Formula, Symmetry, Case, Method, Remark, Result
CoCl2(10-14) with one added CoCl2 unit, -, "reaction Co(Me2amd)2* → Co(Me2amd)2(g) (Me2amd = N,N'-dimethylacetamidinate) at the added Co atom (originally bonded to 4 Cl), 1.49 nm² cell", HSE06-D3(BJ)//r²SCAN+rVV10, not checked against measurements; another spin state is close in energy, desorption energy of the etch product 2.35 eV
4H-silicon carbide, P63mc, "substitutional S impurity at the C site (SC), 4H structure, h site of the C sublattice, defect charge +2, 1 × 10^20 defects per cm³, scattering by free carriers omitted, mean over directions", PBEsol (partly with r²SCAN force constants) + T-matrix and Boltzmann transport, the same calculation in r2SCAN missed its lab check on dopants that give free carriers; the defect's scattering is probably a little low, lattice thermal conductivity at 300 K (free paths limited by boundaries to 20 nm) 25.5 W/(m K); lattice thermal conductivity at 300 K (free paths limited by boundaries to 100 nm) 58.8 W/(m K); lattice thermal conductivity at 300 K (free paths limited by boundaries to 1000 nm) 130 W/(m K)
substitutional Co impurity at a lattice site 2.1 Å beneath the (0001) surface of Ru, -, -, r²SCAN+rVV10 on rescaled rev-vdW-DF2 geometries, "the same calculation in rev-vdW-DF2 missed its lab check on pure metals; its moment differs between functionals, so its structure may too; reference state: a lower magnetic state may have been missed", "segregation energy (from the like site 4.2 Å deep, negative if this site is favored) -0.16 eV"
amorphous InGaZnO4, -, "O atom (bonded to 1 In, 1 Ga and 2 Zn; 3.62 Å from the defect) at an O vacancy holding one H (charge -1; as H on metal; the missing O was bonded to 1 In, 1 Ga and 2 Zn; nearest metals Ga at 1.7 Å, Zn at 2.0 Å, Zn at 2.4 Å, In at 3.1 Å and Ga at 3.2 Å)", DFT (r2SCAN), "not checked against measurements; a learned potential made the glass; it may ionize in a larger cell; metals trap two of the electrons, and in HSE06 such forms are almost never as stable as charge +1; without the cell's charged background, about 0.2 eV higher per unit of positive charge; with the core hole its sign may differ", initial-state O 1s binding-energy shift (relative to its element's mean in the defect-free film) -0.04 eV; initial-state O 1s binding-energy shift (relative to the same atom without the defect) -0.05 eV
rutile phase of TiO2, -, "P42/mnm phase, (110) film, biaxial strain of 0%", G0W0@PBEsol on r²SCAN+rVV10 geometries, not checked against measurements, calculated band gap 3.56 eV
the gas-phase dissociative ionization e⁻ + Sb(OH) → Sb⁺ + OH + 2 e⁻, -, -, ωB97M-V//ωB97X-D3(BJ), not checked against measurements; an atom's spin-orbit lowering may be too small, thermochemical threshold energy at 0 K 11.64 eV
Cl atom elimination from GaCl2(NH2) upon gas-phase electron capture to leave the GaCl(NH2)⁻ anion, -, -, r²SCAN-D4//ωB97X-D3(BJ), not checked against measurements, thermochemical threshold energy at 0 K 2.11 eV
amorphous In-Ga-Zn oxide (In:Ga:Zn = 1:3:2), -, "O atom (bonded to 1 Ga and 3 Zn; 3.01 Å from the defect) at an O vacancy holding one H (charge -1; as H on metal; the missing O was bonded to 1 In, 1 Ga and 1 Zn; nearest metals Zn at 1.5 Å, Ga at 1.6 Å, In at 2.4 Å, Ga at 3.1 Å and Zn at 3.3 Å)", DFT (r2SCAN), "such values missed their lab check; a learned potential made the glass; the structure isn't a minimum in HSE06; metals trap two of the electrons, and in HSE06 such forms are almost never as stable as charge +1", quadrupole coupling C_Q of ¹⁷O -3.47 MHz; field-gradient asymmetry η 0.75
Σ97 (978)[11-2] symmetric tilt grain boundary in bcc W, -, -, PBEsol + Landauer transport, the same calculation in r2SCAN missed its lab check, specific resistance 1.30 fΩ m²; mean electron reflection probability 54.7 %; Landauer conductance per area 0.4212 ×10¹⁵ S/m²
zinc blende SiGe, -, "H interstitial defect (H_{i}), ordered alloy, lowest-energy configuration for each charge state", DFT (r2SCAN), not checked against measurements, "relaxation volume (charge +1, Fermi level at the valence band top) 10.9 Å³; relaxation volume (charge +1, Fermi level at the conduction band bottom) 8.1 Å³; slope of the formation energy with tensile biaxial strain in the (001) plane (charge +1, Fermi level at the valence band top) -75 meV/%; slope of the formation energy with tensile strain under uniaxial stress along [110] (charge +1, Fermi level at the valence band top, minimum over orientations) -52 meV/%; slope of the formation energy with tensile strain under uniaxial stress along [110] (charge +1, Fermi level at the valence band top, maximum over orientations) -20 meV/%"
reaction Ti(Cp)* → Ti(cyclo[CCHCHCHCH])* + H* on N/Ti-terminated TiN(100), -, -, harmonic transition-state theory on optB88-vdW//rev-vdW-DF2, the same calculation in rev-vdW-DF2 missed its lab check on barriers, "log10 of the forward rate constant in s⁻¹ (200 °C) -2.4; log10 of the forward rate constant in s⁻¹ (300 °C) 0.1; log10 of the forward rate constant in s⁻¹ (400 °C) 1.9; log10 of the backward rate constant in s⁻¹ (300 °C, per site at unit coverages) 7.0"
"co-substituted orthorhombic HfO2 (space group Pbcn, No. 60) with cation-site occupancies of 3.12% La and 3.12% Sc and 1.56% of the O sublattice unoccupied to balance the charge", -, "0 GPa, Hf30LaScO63 quasirandom supercell, single configuration", DFT (r2SCAN), not checked against measurements, shortest edge of the pseudocubic cell 4.933 Å; middle edge of the pseudocubic cell 5.228 Å; longest edge of the pseudocubic cell 5.707 Å